First-principles data

We ran r²SCAN on Pt4Sr2Ge3P (P-4m2, No. 115) and found that its imaginary part of the interband dielectric function at 3 eV is 6.8 and its imaginary part of the interband dielectric function at 5 eV is 6.3.

We ran r²SCAN on GaIr4Nb3 (P4/mmm, No. 123) and found that its imaginary part of the interband dielectric function at 3 eV is 24 and its imaginary part of the interband dielectric function at 5 eV is 14.